{"formula": "monoclinic LaPt3Si2", "sg": "C2/m", "xc": "r²SCAN", "avg. Bader vol. (La) [Å3]": 20.5, "avg. Bader vol. (Pt) [Å3]": 21.5, "avg. Bader vol. (Si) [Å3]": 11.8}
{"formula": "CuNiZrTe3", "sg": "C2/m", "xc": "r²SCAN", "avg. Bader vol. (Cu) [Å3]": 15.2, "avg. Bader vol. (Ni) [Å3]": 14.6, "avg. Bader vol. (Zr) [Å3]": 15.0, "avg. Bader vol. (Te) [Å3]": 34.7}
{"formula": "monoclinic C15H14O7", "sg": "P21", "xc": "r2SCAN+rVV10", "avg. Bader vol. (C) [Å3]": 7.6, "avg. Bader vol. (H) [Å3]": 6.4, "avg. Bader vol. (O) [Å3]": 16.7}
{"formula": "tetragonal Y3Cu", "sg": "P4/mmm", "xc": "r²SCAN", "avg. Bader vol. (Y) [Å3]": 26.9, "avg. Bader vol. (Cu) [Å3]": 28.5}
{"formula": "orthorhombic Ba2CuGa5", "sg": "Cmcm", "xc": "r²SCAN", "avg. Bader vol. (Ba) [Å3]": 27.6, "avg. Bader vol. (Cu) [Å3]": 24.1, "avg. Bader vol. (Ga) [Å3]": 24.0}
{"formula": "rhombohedral HoGa3", "sg": "R-3m", "xc": "r²SCAN", "avg. Bader vol. (Ho) [Å3]": 16.2, "avg. Bader vol. (Ga) [Å3]": 19.5}
{"formula": "monoclinic Nb3Ni4As4", "sg": "Pm", "xc": "r²SCAN", "avg. Bader vol. (Nb) [Å3]": 14.0, "avg. Bader vol. (Ni) [Å3]": 12.0, "avg. Bader vol. (As) [Å3]": 18.5}
{"formula": "triclinic AgGa3Al3", "sg": "P-1", "xc": "r²SCAN", "avg. Bader vol. (Ag) [Å3]": 20.3, "avg. Bader vol. (Ga) [Å3]": 18.3, "avg. Bader vol. (Al) [Å3]": 14.0}
{"formula": "Sc4CNS2", "sg": "P2/m", "xc": "r²SCAN", "avg. Bader vol. (Sc) [Å3]": 9.7, "avg. Bader vol. (C) [Å3]": 17.6, "avg. Bader vol. (N) [Å3]": 15.9, "avg. Bader vol. (S) [Å3]": 22.8}
{"formula": "rhombohedral RbSr2AtO6", "sg": "R-3", "xc": "r²SCAN", "avg. Bader vol. (Rb) [Å3]": 24.9, "avg. Bader vol. (Sr) [Å3]": 18.9, "avg. Bader vol. (At) [Å3]": 11.2, "avg. Bader vol. (O) [Å3]": 17.2}
{"formula": "triclinic C14H32B2CoO18", "sg": "P-1", "xc": "r2SCAN+rVV10", "avg. Bader vol. (Co) [Å3]": 9.2, "avg. Bader vol. (H) [Å3]": 2.9, "avg. Bader vol. (B) [Å3]": 1.9, "avg. Bader vol. (C) [Å3]": 10.2, "avg. Bader vol. (O) [Å3]": 17.3}
{"formula": "orthorhombic Mn3NiP2", "sg": "Pmc21", "xc": "r²SCAN", "avg. Bader vol. (Mn) [Å3]": 10.6, "avg. Bader vol. (Ni) [Å3]": 11.2, "avg. Bader vol. (P) [Å3]": 16.4}
{"formula": "LaScPt2Ga", "sg": "I-4m2", "xc": "r²SCAN", "avg. Bader vol. (La) [Å3]": 21.8, "avg. Bader vol. (Sc) [Å3]": 11.0, "avg. Bader vol. (Pt) [Å3]": 27.4, "avg. Bader vol. (Ga) [Å3]": 17.6}
{"formula": "cubic DySb", "sg": "Fm-3m", "xc": "r2SCAN+rVV10", "avg. Bader vol. (Dy) [Å3]": 18.1, "avg. Bader vol. (Sb) [Å3]": 40.2}
{"formula": "monoclinic C15H11ClO2", "sg": "P21", "xc": "r2SCAN+rVV10", "avg. Bader vol. (C) [Å3]": 10.0, "avg. Bader vol. (H) [Å3]": 6.3, "avg. Bader vol. (O) [Å3]": 16.2, "avg. Bader vol. (Cl) [Å3]": 31.1}
{"formula": "orthorhombic LaFe2SiC", "sg": "Cmcm", "xc": "r²SCAN", "avg. Bader vol. (La) [Å3]": 18.9, "avg. Bader vol. (Fe) [Å3]": 12.8, "avg. Bader vol. (Si) [Å3]": 17.8, "avg. Bader vol. (C) [Å3]": 13.2}
{"formula": "cubic ScMnPd2", "sg": "Fm-3m", "xc": "r²SCAN", "avg. Bader vol. (Sc) [Å3]": 10.2, "avg. Bader vol. (Mn) [Å3]": 12.8, "avg. Bader vol. (Pd) [Å3]": 21.3}
{"formula": "monoclinic Na5AuO3", "sg": "C2/m", "xc": "r²SCAN", "avg. Bader vol. (Na) [Å3]": 9.0, "avg. Bader vol. (Au) [Å3]": 29.7, "avg. Bader vol. (O) [Å3]": 20.4}
{"formula": "monoclinic Y2RhAl", "sg": "P21/m", "xc": "r²SCAN", "avg. Bader vol. (Y) [Å3]": 17.7, "avg. Bader vol. (Rh) [Å3]": 32.8, "avg. Bader vol. (Al) [Å3]": 25.3}
{"formula": "monoclinic MgPdZnGa2", "sg": "P21/m", "xc": "r²SCAN", "avg. Bader vol. (Mg) [Å3]": 6.3, "avg. Bader vol. (Pd) [Å3]": 22.4, "avg. Bader vol. (Zn) [Å3]": 18.7, "avg. Bader vol. (Ga) [Å3]": 18.3}
{"formula": "tetragonal TaAuAl2", "sg": "P4/mmm", "xc": "r²SCAN", "avg. Bader vol. (Ta) [Å3]": 19.1, "avg. Bader vol. (Au) [Å3]": 24.9, "avg. Bader vol. (Al) [Å3]": 10.0}
{"formula": "monoclinic CsAlTe3", "sg": "P21/c", "xc": "r2SCAN+rVV10", "avg. Bader vol. (Cs) [Å3]": 41.8, "avg. Bader vol. (Al) [Å3]": 7.9, "avg. Bader vol. (Te) [Å3]": 48.9}
{"formula": "monoclinic Mg2ScNbN4", "sg": "P2/m", "xc": "r²SCAN", "avg. Bader vol. (Mg) [Å3]": 4.8, "avg. Bader vol. (Sc) [Å3]": 8.2, "avg. Bader vol. (Nb) [Å3]": 9.7, "avg. Bader vol. (N) [Å3]": 14.5}
{"formula": "monoclinic C8H12N6NiO2S2", "sg": "P21/c", "xc": "r2SCAN+rVV10", "avg. Bader vol. (Ni) [Å3]": 8.5, "avg. Bader vol. (C) [Å3]": 9.3, "avg. Bader vol. (O) [Å3]": 16.0, "avg. Bader vol. (N) [Å3]": 18.7, "avg. Bader vol. (H) [Å3]": 6.5, "avg. Bader vol. (S) [Å3]": 17.9}